{"compound": "1:2 ordered perovskite barium magnesium niobium oxide", "system": "-2.4% uniaxial strain along [0001]", "method": "DFT (LDA)", "orientationally averaged effective hole mass (harmonic average) [m_0]": 1.277}